Simulation summary

GaI2 [C2], Br_I center (site 2 of 2), 1 in 16 by revM11 => theoretical widest gap in the density of states around EF 8.261 eV, theoretical occupied-unoccupied gap 8.261 eV
BaSrMn2O5 [P4/mmm], Ti substituting for Mn, 1 in 8 by r2SCAN+rVV10 (remark: not the ground state) => near-Fermi-level density of states (DOS, window half-width ≈ 0.4 eV) 0.137 states/eV per atom, spin polarization near the Fermi level 97.68 %, total magnetic moment per cell 29 μ_B, max. atomic spin moment ms 3.642 μ_B
Ga3ZnIr4Ca2 [P-4m2], H_i⁰ center, 40-atom cell, from the pure elements by mBEEF (remark: doubtful: it includes the strain energy of another functional's geometry) => formation energy 0.0 eV
ZrGe5N8 [I-4] by WC (remark: doubtful: it includes the strain energy of another functional's geometry) => enthalpy of formation -0.2 eV atom⁻¹
ordered Ba1.5Sr0.5Cu2O3 [P1] by MACE-MPA-0+D3(BJ) (machine-learned potential) => vt (polycrystal) 1.799 km s⁻¹, Debye temperature derived from elastic moduli 220.3 K
Mo3NbTa2 [P4/mmm], Mo_Nb⁰ center, 24-atom cell by DFT (r2SCAN) => average nearest-neighbor outward relaxation at the defect site -0.020 Å, maximum atomic displacement in the host lattice 0.020 Å
NiAs-type BaO [P63/mmc], Rb substituting for Ba, 1 in 18 by DFT (r2SCAN) => a-axis lattice constant 3.798 Å, c 6.607 Å, mean distance between the dopant and its 6 nearest neighbours 2.920 Å, change in average atomic volume 0.472 %
BaN6 [P21/m], (0 1 0) facet, 4.3 Å film by HISS => valence band maximum below the vacuum level 6.9 eV